DFT results

wurtzite GaN (P63mc), Si on Ga's site next to a vacancy of N, net spin 1 μB at charge +3 and 0 μB at charge +2, in a metastable form at charge +3; DD-r²SCAN (remark: one charge is never the lowest (negative U); the pair isn't bound at some charges; such barriers missed their lab check, and real ones can be far lower); Marcus electron-capture barrier, q = +3: 1.61 eV; classical barrier for hole capture at charge state +2 (configuration-coordinate diagram): 0.08 eV; Marcus barrier for hole capture in charge state +2: 0.08 eV
amorphous-phase Ga2O3, O atom (bonded to 2 Ga at 1.80 to 1.81 Å), quenched structure 2, no defects; HSE06 on r²SCAN geometries (remark: such values missed their lab check; a learned potential made the glass); nuclear quadrupole coupling constant C_Q of ¹⁷O: -6.94 MHz
180-degree domain wall lying in (100) in ferroelectric Pca21 ZrO2, wall preserving the tetragonal pattern and polar-layer alignment, Δa/a = 0% and Δb/b = +1.5% at right angles to the polar axis; r2SCAN (remark: not checked against measurements); domain wall formation energy (DWE): 160.2 mJ/m²; barrier for the whole wall to move one step, with oxygen staying in its cation tetrahedron: 71.3 mJ/m²; polarization change across the domain wall, O staying in its cation tetrahedron: 97.7 μC cm⁻²
pristine platinum (111) surface, one impact of a neutral 14.3 eV Xe atom, target at 0 K, bombarded at 45° to the normal, line of incidence 0.92 and 1.05 Å from two Pt atoms in the top surface plane, depth zero at the highest host atom, negative on the vacuum side; r²SCAN molecular dynamics (remark: one trajectory, not a mean); depth z of the projectile 1.3 fs into the simulation: -4.40 Å; depth z of the projectile 16.5 fs into the simulation: -3.91 Å; depth z of the projectile 30.6 fs into the simulation: -3.45 Å; depth z of the projectile 44.8 fs into the simulation: -2.98 Å; depth z of the projectile 59 fs into the simulation: -2.53 Å; depth z of the projectile 73.6 fs into the simulation: -2.08 Å
amorphous In-Ga-Zn oxide (In:Ga:Zn = 3:1:1), O atom (neighbours Zn at 1.89 Å (which has 3 O), Zn at 1.97 Å (4 O), Zn at 2.04 Å (4 O), Zn at 2.12 Å (4 O); 3.14 Å from the defect) at an O vacancy (charge +2; the missing O was bonded to 1 In and 3 Zn; nearest metals Zn at 2.2 Å, Zn at 2.6 Å, In at 2.7 Å, Zn at 2.7 Å and Zn at 3.3 Å); LAK ΔSCF on r²SCAN geometries (remark: not checked against measurements; a learned potential made the glass; without the cell's charged background, about 0.2 eV higher per unit of positive charge); O 1s chemical shift in binding energy, referenced to the average of all O sites in the defect-free film: 0.76 eV
gaseous BiS, name: bismuth monosulfide; ωB97M-V//ωB97X-D3(BJ); Bi 6p character of the vertically ionized orbital: 70 %; S 3p character of the vertically ionized orbital: 29 %; hole-orbital RMS radius (vertical ionisation): 2.0 Å
isolated neutral O–F atom pair, lowest state found, referenced to the free atoms; scalar-relativistic LDA (remark: not checked against measurements; the basis may hold a barely bound electron too tightly); pair interaction energy at an interatomic distance of 0.7 Å: 45.22 eV
gas-phase reaction AsH2(NHtBu) → AsH + tBuNH2; PBE0-D3(BJ); magnitude of the imaginary vibrational frequency at the first-order saddle point: 1513 cm-1; breaking As-H bond length in the transition state: 1.655 Å; breaking As-N bond length in the transition state: 2.021 Å; N-H distance of the forming bond at the TS: 1.367 Å
m-HfO2 (space group P21/c) with substitutional Gd at 12.5% and Ge at 6.25% of cation sites plus charge-compensating vacancies at 3.12% of O sites, fully relaxed Hf26Gd4Ge2O62 supercell, one special quasi-random structure; r²SCAN+rVV10 (remark: a more distorted form of the stress-free monoclinic phase is lower); mass density: 9.491 g/cm3; effective phonon frequency of the polar modes: 329 cm-1
amorphous Al2O3 between Mo(110) electrodes, O atom (bonded to 3 Al at 1.75 to 1.85 Å; 3.2 Å into the amorphous Al2O3 from the electrode's outer plane) in a stack; PBEsol ΔSCF on r²SCAN geometries (remark: atoms' shifts narrowly missed their lab check; one small model of the interface; the stack has a lower, rebuilt form; the oxide's binding energies are probably too high); XPS binding energy of O 1s with respect to the Fermi level, calibrated to a single experimental line: 531.35 eV
Fe substituting for Al at the 180° domain wall on (10-10) in wurtzite AlN, zigzag inversion domain wall IDB*, defect charge 0, one defect in every 93 Å² of wall plane; HSE06 on r²SCAN+rVV10 geometries (remark: not checked against measurements); domain-wall binding energy of the defect (positive = bound): 0.020 eV; magnitude of the defect energy difference between the two domains: 0.000 eV
bare W(110), surface W atom (bonded to H and 10 W, and to 2 C of the adsorbate; 0.1 Å above the adsorbate-free surface's top heavy atom) beside reacted acetic acid (split into C2H4O (on W) and O (on W)), coverage 0.88 per nm²; r²SCAN ΔSCF on r²SCAN+rVV10 geometries (remark: its lab check passed, but had no case like this; other products may be lower); Fermi-referenced W 4f7/2 XPS binding energy calibrated to a single measured peak: 31.25 eV; tungsten 4f7/2 core-electron binding energy shift (ΔCEBE) from the same level in the substrate: -0.14 eV; W 4f7/2 core-level shift excluding final-state screening, relative to the same line of the substrate: 0.02 eV; W 4f7/2 final-state shift vs. the substrate line: -0.16 eV
hydroxylated monoclinic HfO2(-111), with 2.3 terminal OH and 2.3 bridging OH per nm², band of the O-H stretch of OH bonded to two Hf (one mode per cell) at the reacting site after the step OH* + CF3COOH → O2CCF3* + H2O, 1.3 nm² cell; PBEsol (remark: such values missed their lab check in r2SCAN+rVV10; the product may have lower forms); harmonic normal-mode frequency: 3697 cm-1
transition state of the gas-phase ligand exchange Si(CH3)3(N(CH3)2) + Si2H6 → SiH(CH3)3 + CH3N(CH3)SiH2SiH3, singlet PES; ωB97X-D3(BJ); length of the breaking Si–N bond: 2.05 Å; Mayer bond order (MBO) of the Si–N bond being broken: 0.55; length of the breaking Si–H bond: 1.87 Å; Mayer bond order (MBO) of the Si–H bond being broken: 0.26; r(Si–H) for the bond being formed: 1.65 Å; Mayer bond order of the forming Si-H bond: 0.59
a stack of MoSe2, WSe2 and WSe2 (bottom to top) in AbA BcB CaC stacking, sites lettered from the bottom, anions in capitals, strained to a common lattice; HSE06-D3(BJ) on r²SCAN+rVV10 geometries (remark: not checked against measurements); ΔV (top vacuum − bottom vacuum): -61.7 mV; out-of-plane dipole moment per unit area P_2D (positive upward): -0.546 pC/m
ZnInGaO4 (R3m, rhombohedral), La substitutional on Zn, modeled as ordered, q = +1 defects at 1E20/cm³, 300 K, single-mode relaxation-time approximation, no phonon scattering by electrons or holes; r²SCAN + T-matrix and Boltzmann transport (remark: this method missed its lab check on dopants that give free carriers; the defect's scattering is probably a little low; the real, disordered material conducts heat much less well); cut-off frequency below which phonon modes account for 50% of the lattice heat conduction: 1.8 THz; MFP at the 50% point of the phonon thermal conductivity accumulation function: 67 nm
O vacancy occupied by a single H atom in amorphous In-Ga-Zn-O (In:Ga:Zn = 1:3:2), mean over 3 sites with 3 Ga around the site, Fermi level at the conduction band minimum, against ½O2 and ½H2; HSE06 (remark: a learned potential made the glass; not checked against measurements); E^f (q = +1): 4.44 eV
non-crystalline Si3N4 with 4.3 surface NH2 and 4.3 surface NH per square nanometer, reaction N-H* + Hf(NMe2)4 → N-Hf(NMe2)3* + HNMe2 (Hf(NMe2)4 = tetrakis(dimethylamido)hafnium) at a full inhibitor layer of acetic acid (bound by AcOH + NH2* → C2H3O2* + NH3; 4.3 per nm²), less one molecule per cell,, in-plane cell area 1.16 nm², pressure of the gas 10 Pa; transition-state theory on optB88-vdW//r²SCAN+rVV10 (remark: not checked against measurements; its edge-sharing tetrahedra may be unusually reactive; one patch of a glass that a learned potential made; the slab has a lower form; with estimated vibrations); E_a(from adsorbed state, 250 °C) in the Arrhenius rate law: 1.19 eV; lg(k/s⁻¹) for the reaction starting from the adsorbed state, 250 °C: 1.6; decadic logarithm of the reverse reaction rate constant, k in s⁻¹, at 250 °C: 5.6; log10 γ (γ = reaction probability per collision) at 250 °C: -8.2
atomic I/Cu(111), clean surface, adsorbate surface density 1.14 × 10¹⁸ m⁻²; RPBE (remark: the same calculation in r2SCAN+rVV10 missed its lab check); ΔE_ads (negative means binding): -2.32 eV; E_ads (vs. ½ I2): -1.32 eV
amorphous In-Ga-Zn oxide (In:Ga:Zn = 4:2:3), O atom (bonded to 2 In and 1 Ga; 2.90 Å from the defect) at an O vacancy holding two H (charge 0; as two H on metals; the missing O was bonded to 3 In; nearest metals In at 1.9 Å, In at 2.2 Å, In at 2.3 Å, Zn at 2.9 Å and Zn at 3.2 Å); r2SCAN (remark: not checked against measurements; a learned potential made the glass; with the core hole its sign may differ); O 1s XPS binding energy shift (initial-state approximation) referenced to the mean of all O sites in the defect-free film: -0.04 eV; ΔE_B(O 1s, initial state) with respect to the same site in the defect-free cell: -0.16 eV
SiClOCH(CH2N(CH3)2)(CH3) adsorbed on Ni/Si-terminated NiSi(010) (axes b < a < c); rev-vdW-DF2 (remark: some starts fell apart, so it may be short-lived); sum of net atomic Bader charges over the adsorbate: -0.24 e; ΔΦ upon adsorption (1 adsorbate per 1.16 nm²): -1.04 eV; harmonic ν_max of the adsorbate: 3051 cm-1
scission of surface-bound CHCHCHCHCHC into surface-bound CHCHCH and CHCHC on the N/Ti termination of TiN(100); optB88-vdW//rev-vdW-DF2 (remark: the same calculation in rev-vdW-DF2 missed its lab check; the saddle has no imaginary mode on a rigid slab); forward activation barrier from the adsorbed reactant: 1.88 eV
NbIr (Pmma), r2SCAN structure, axes b < c < a; LAK; ballistic-limit conductance per cross-sectional area, current crossing the (001) plane: 0.787 ×10¹⁵ S/m²; ballistic-limit conductance per cross-sectional area, current crossing the (100) plane: 0.682 ×10¹⁵ S/m²; ballistic-limit conductance per cross-sectional area, current crossing the (010) plane: 0.953 ×10¹⁵ S/m²; ballistic-limit conductance per cross-sectional area, current crossing the (110) plane: 0.963 ×10¹⁵ S/m²; ballistic-limit conductance per cross-sectional area, current crossing the (101) plane: 0.798 ×10¹⁵ S/m²; ballistic-limit conductance per cross-sectional area, current crossing the (011) plane: 0.985 ×10¹⁵ S/m²
fragmentation of surface-bound [Al(N(CH3)2)2(acac)] into Al(N(CH3)2)2 and acac adsorbates on the aluminum/iridium-terminated (110) facet of IrAl, acac: acetylacetonate; RPBE//rev-vdW-DF2 (remark: the saddle has no imaginary mode on a rigid slab; the barrier may be too low, as DFT didn't follow the whole path); energy of the activated complex relative to the reactant in the gas phase: 0.62 eV